Within PET-OMat-S (machine-learned potential), Ba2TiRuO6 (P4/mmm) is found to have a V/N of 13.2 Å³ per atom.